DFT results

- Ni2In-type calcium fluoride (P63/mmc), mobile holes (h⁺): r²SCAN+SOC Seebeck coefficient S at T = 600 K and doping concentration 1e+18 cm⁻³ 782 μV K⁻¹, Seebeck coefficient S at T = 600 K and doping concentration 1e+19 cm⁻³ 584 μV K⁻¹, Seebeck coefficient S at T = 600 K and doping concentration 1e+20 cm⁻³ 388 μV K⁻¹, Seebeck coefficient S at T = 600 K and doping concentration 1e+21 cm⁻³ 204 μV K⁻¹
- cubic spinel zinc indium sulfide, electron carriers: r²SCAN+SOC Seebeck coefficient S at T = 600 K and doping concentration 1e+18 cm⁻³ -382 μV K⁻¹, Seebeck coefficient S at T = 600 K and doping concentration 1e+19 cm⁻³ -213 μV K⁻¹, Seebeck coefficient S at T = 600 K and doping concentration 1e+20 cm⁻³ -144 μV K⁻¹
- Te3SeO8 (P-1), holes: r²SCAN+SOC Seebeck coefficient S at T = 600 K and doping concentration 1e+18 cm⁻³ 733 μV K⁻¹, Seebeck coefficient S at T = 600 K and doping concentration 1e+19 cm⁻³ 534 μV K⁻¹, Seebeck coefficient S at T = 600 K and doping concentration 1e+20 cm⁻³ 336 μV K⁻¹, Seebeck coefficient S at T = 600 K and doping concentration 1e+21 cm⁻³ 141 μV K⁻¹
- karrooite (MgTi2O5) (Cmcm), holes: r²SCAN+SOC Seebeck coefficient S at T = 600 K and doping concentration 1e+18 cm⁻³ 825 μV K⁻¹, Seebeck coefficient S at T = 600 K and doping concentration 1e+19 cm⁻³ 627 μV K⁻¹, Seebeck coefficient S at T = 600 K and doping concentration 1e+20 cm⁻³ 430 μV K⁻¹, Seebeck coefficient S at T = 600 K and doping concentration 1e+21 cm⁻³ 238 μV K⁻¹
- PbTi2O5 (Pmmn), holes: r²SCAN+SOC Seebeck coefficient S at T = 600 K and doping concentration 1e+18 cm⁻³ 716 μV K⁻¹, Seebeck coefficient S at T = 600 K and doping concentration 1e+19 cm⁻³ 518 μV K⁻¹, Seebeck coefficient S at T = 600 K and doping concentration 1e+20 cm⁻³ 322 μV K⁻¹, Seebeck coefficient S at T = 600 K and doping concentration 1e+21 cm⁻³ 143 μV K⁻¹
- Ba3O7Zr2 (I4/mmm), electron carriers: HSE06+SOC Seebeck coefficient S at T = 600 K and doping concentration 1e+18 cm⁻³ -552 μV K⁻¹, Seebeck coefficient S at T = 600 K and doping concentration 1e+19 cm⁻³ -354 μV K⁻¹, Seebeck coefficient S at T = 600 K and doping concentration 1e+20 cm⁻³ -166 μV K⁻¹, Seebeck coefficient S at T = 600 K and doping concentration 1e+21 cm⁻³ -63 μV K⁻¹
- α-vanadium pentoxide, mobile holes (h⁺): r²SCAN+SOC Seebeck coefficient S at T = 600 K and doping concentration 1e+18 cm⁻³ 796 μV K⁻¹, Seebeck coefficient S at T = 600 K and doping concentration 1e+19 cm⁻³ 598 μV K⁻¹, Seebeck coefficient S at T = 600 K and doping concentration 1e+20 cm⁻³ 400 μV K⁻¹, Seebeck coefficient S at T = 600 K and doping concentration 1e+21 cm⁻³ 211 μV K⁻¹
- SiSe (silicon monoselenide) (Cmc21), mobile holes (h⁺): HSE06+SOC Seebeck coefficient S at T = 600 K and doping concentration 1e+18 cm⁻³ 594 μV K⁻¹, Seebeck coefficient S at T = 600 K and doping concentration 1e+19 cm⁻³ 396 μV K⁻¹, Seebeck coefficient S at T = 600 K and doping concentration 1e+20 cm⁻³ 203 μV K⁻¹, Seebeck coefficient S at T = 600 K and doping concentration 1e+21 cm⁻³ 56 μV K⁻¹
- AuF6Sb (Fm-3m), mobile holes (h⁺): HSE06+SOC Seebeck coefficient S at T = 600 K and doping concentration 1e+18 cm⁻³ 823 μV K⁻¹, Seebeck coefficient S at T = 600 K and doping concentration 1e+19 cm⁻³ 625 μV K⁻¹, Seebeck coefficient S at T = 600 K and doping concentration 1e+20 cm⁻³ 426 μV K⁻¹, Seebeck coefficient S at T = 600 K and doping concentration 1e+21 cm⁻³ 226 μV K⁻¹
- Al2H4O9Si2 (P1), mobile holes (h⁺): HSE06+SOC (remark: The holes are so heavy that they may hop rather than move in bands, which the calculation assumes) Seebeck coefficient S at T = 600 K and doping concentration 1e+18 cm⁻³ 817 μV K⁻¹, Seebeck coefficient S at T = 600 K and doping concentration 1e+19 cm⁻³ 618 μV K⁻¹, Seebeck coefficient S at T = 600 K and doping concentration 1e+20 cm⁻³ 420 μV K⁻¹, Seebeck coefficient S at T = 600 K and doping concentration 1e+21 cm⁻³ 220 μV K⁻¹
- SnP2Se3S3 (R3), holes: r²SCAN+SOC (remark: The undoped crystal's own electrons and holes change the coefficient by 10 μV/K or more up to 10¹⁸ per cm³ at 900 K, and the second set's often at heavier doping and lower temperature too. Those values hang on the gap, and on giving electrons and holes the same relaxation time. r2SCAN usually makes a gap too narrow. HSE06 gives these bands a gap of 1.51 eV) Seebeck coefficient S at T = 600 K and doping concentration 1e+18 cm⁻³ 694 μV K⁻¹, Seebeck coefficient S at T = 600 K and doping concentration 1e+19 cm⁻³ 496 μV K⁻¹, Seebeck coefficient S at T = 600 K and doping concentration 1e+20 cm⁻³ 298 μV K⁻¹, Seebeck coefficient S at T = 600 K and doping concentration 1e+21 cm⁻³ 110 μV K⁻¹
- LaInO3 (Imma), electrons: HSE06+SOC Seebeck coefficient S at T = 600 K and doping concentration 1e+18 cm⁻³ -475 μV K⁻¹, Seebeck coefficient S at T = 600 K and doping concentration 1e+19 cm⁻³ -280 μV K⁻¹, Seebeck coefficient S at T = 600 K and doping concentration 1e+20 cm⁻³ -111 μV K⁻¹
- O3TiTl2 (Pnma), mobile holes (h⁺): r²SCAN+SOC Seebeck coefficient S at T = 600 K and doping concentration 1e+18 cm⁻³ 776 μV K⁻¹, Seebeck coefficient S at T = 600 K and doping concentration 1e+19 cm⁻³ 577 μV K⁻¹, Seebeck coefficient S at T = 600 K and doping concentration 1e+20 cm⁻³ 378 μV K⁻¹, Seebeck coefficient S at T = 600 K and doping concentration 1e+21 cm⁻³ 172 μV K⁻¹
- ScAlCO (P63mc), holes: HSE06+SOC Seebeck coefficient S at T = 600 K and doping concentration 1e+18 cm⁻³ 664 μV K⁻¹, Seebeck coefficient S at T = 600 K and doping concentration 1e+19 cm⁻³ 466 μV K⁻¹, Seebeck coefficient S at T = 600 K and doping concentration 1e+20 cm⁻³ 272 μV K⁻¹, Seebeck coefficient S at T = 600 K and doping concentration 1e+21 cm⁻³ 108 μV K⁻¹
- InPPd5 (P4/mmm), electron carriers: r²SCAN+SOC (remark: The undoped crystal's own electrons and holes change the coefficient by 10 μV/K or more up to 10²¹ per cm³ at 300 K, up to 10²¹ at 600 K and up to 10²¹ at 900 K, and the second set's often at heavier doping and lower temperature too. Those values hang on the overlap, and on giving electrons and holes the same relaxation time. r2SCAN can close a real gap) Seebeck coefficient S at T = 600 K and doping concentration 1e+18 cm⁻³ -3 μV K⁻¹, Seebeck coefficient S at T = 600 K and doping concentration 1e+19 cm⁻³ -3 μV K⁻¹, Seebeck coefficient S at T = 600 K and doping concentration 1e+20 cm⁻³ -3 μV K⁻¹, Seebeck coefficient S at T = 600 K and doping concentration 1e+21 cm⁻³ -5 μV K⁻¹
- InLaO6Te (P-31c), mobile holes (h⁺): HSE06+SOC (remark: The holes are so heavy that they may hop rather than move in bands, which the calculation assumes) Seebeck coefficient S at T = 600 K and doping concentration 1e+18 cm⁻³ 847 μV K⁻¹, Seebeck coefficient S at T = 600 K and doping concentration 1e+19 cm⁻³ 649 μV K⁻¹, Seebeck coefficient S at T = 600 K and doping concentration 1e+20 cm⁻³ 450 μV K⁻¹, Seebeck coefficient S at T = 600 K and doping concentration 1e+21 cm⁻³ 253 μV K⁻¹
- Na4O5Te (P-1), mobile holes (h⁺): r²SCAN+SOC (remark: The holes are so heavy that they may hop rather than move in bands, which the calculation assumes) Seebeck coefficient S at T = 600 K and doping concentration 1e+18 cm⁻³ 858 μV K⁻¹, Seebeck coefficient S at T = 600 K and doping concentration 1e+19 cm⁻³ 659 μV K⁻¹, Seebeck coefficient S at T = 600 K and doping concentration 1e+20 cm⁻³ 461 μV K⁻¹, Seebeck coefficient S at T = 600 K and doping concentration 1e+21 cm⁻³ 262 μV K⁻¹
- BaSiO3 (C2/c), electrons: HSE06+SOC Seebeck coefficient S at T = 600 K and doping concentration 1e+18 cm⁻³ -486 μV K⁻¹, Seebeck coefficient S at T = 600 K and doping concentration 1e+19 cm⁻³ -290 μV K⁻¹, Seebeck coefficient S at T = 600 K and doping concentration 1e+20 cm⁻³ -119 μV K⁻¹
- NbO2F (niobium dioxyfluoride) (Ima2), mobile holes (h⁺): r²SCAN+SOC Seebeck coefficient S at T = 600 K and doping concentration 1e+18 cm⁻³ 806 μV K⁻¹, Seebeck coefficient S at T = 600 K and doping concentration 1e+19 cm⁻³ 608 μV K⁻¹, Seebeck coefficient S at T = 600 K and doping concentration 1e+20 cm⁻³ 410 μV K⁻¹, Seebeck coefficient S at T = 600 K and doping concentration 1e+21 cm⁻³ 214 μV K⁻¹
- L21 AlNbRu2, mobile holes (h⁺): r²SCAN+SOC (remark: The undoped crystal's own electrons and holes change the coefficient by 10 μV/K or more up to 10²⁰ per cm³ at 300 K, up to 10²⁰ at 600 K and up to 10²⁰ at 900 K, and the second set's often at heavier doping and lower temperature too. Those values hang on the overlap, and on giving electrons and holes the same relaxation time. HSE06 gives these bands a gap of 0.19 eV) Seebeck coefficient S at T = 600 K and doping concentration 1e+18 cm⁻³ 8 μV K⁻¹, Seebeck coefficient S at T = 600 K and doping concentration 1e+19 cm⁻³ 11 μV K⁻¹, Seebeck coefficient S at T = 600 K and doping concentration 1e+20 cm⁻³ 40 μV K⁻¹, Seebeck coefficient S at T = 600 K and doping concentration 1e+21 cm⁻³ 73 μV K⁻¹
- CdCu2GeSTe3 (Cm), mobile holes (h⁺): HSE06+SOC Seebeck coefficient S at T = 600 K and doping concentration 1e+18 cm⁻³ 511 μV K⁻¹, Seebeck coefficient S at T = 600 K and doping concentration 1e+19 cm⁻³ 321 μV K⁻¹, Seebeck coefficient S at T = 600 K and doping concentration 1e+20 cm⁻³ 166 μV K⁻¹, Seebeck coefficient S at T = 600 K and doping concentration 1e+21 cm⁻³ 78 μV K⁻¹
- SrLaAgSeS2 (Cmcm), holes: r²SCAN+SOC Seebeck coefficient S at T = 600 K and doping concentration 1e+18 cm⁻³ 682 μV K⁻¹, Seebeck coefficient S at T = 600 K and doping concentration 1e+19 cm⁻³ 485 μV K⁻¹, Seebeck coefficient S at T = 600 K and doping concentration 1e+20 cm⁻³ 292 μV K⁻¹, Seebeck coefficient S at T = 600 K and doping concentration 1e+21 cm⁻³ 122 μV K⁻¹
- marcasite-type ruthenium ditelluride, mobile holes (h⁺): HSE06+SOC Seebeck coefficient S at T = 600 K and doping concentration 1e+18 cm⁻³ 514 μV K⁻¹, Seebeck coefficient S at T = 600 K and doping concentration 1e+19 cm⁻³ 318 μV K⁻¹, Seebeck coefficient S at T = 600 K and doping concentration 1e+20 cm⁻³ 144 μV K⁻¹, Seebeck coefficient S at T = 600 K and doping concentration 1e+21 cm⁻³ 53 μV K⁻¹
- post-aragonite barium carbonate, electron carriers: r²SCAN+SOC Seebeck coefficient S at T = 600 K and doping concentration 1e+18 cm⁻³ -832 μV K⁻¹, Seebeck coefficient S at T = 600 K and doping concentration 1e+19 cm⁻³ -634 μV K⁻¹, Seebeck coefficient S at T = 600 K and doping concentration 1e+20 cm⁻³ -436 μV K⁻¹, Seebeck coefficient S at T = 600 K and doping concentration 1e+21 cm⁻³ -240 μV K⁻¹